- SiOCH model surface of methylated a-SiO$_2$ (2.8 Si-CH$_3$/nm², 1.4 OH/nm²), reaction [C2H3O2]* + Ru(EtCp)2 → EtCp* + [C2H3O2]Ru(EtCp) (Ru(EtCp)2 = bis(ethylcyclopentadienyl)ruthenium) at a full inhibitor layer of acetic acid (bound by AcOH + OH* → C2H3O2* + H2O; 0.7 per nm²), at a gas pressure of 10 Pa, in a 1.45 nm² simulation cell: transition-state theory on r2SCAN+rVV10 (remark: not checked against measurements; a higher saddle may lie on the way; from a constrained structure, not a true saddle; one patch of a glass that a learned potential made; the slab may have a lower form; with estimated vibrations) log10 of the net rate per site in s⁻¹ at 150 °C, ignoring competing reactions -30.1, log10 of the net rate per site in s⁻¹ at 250 °C, ignoring competing reactions -24.3, log10 of the net rate per site in s⁻¹ at 350 °C, ignoring competing reactions -20.6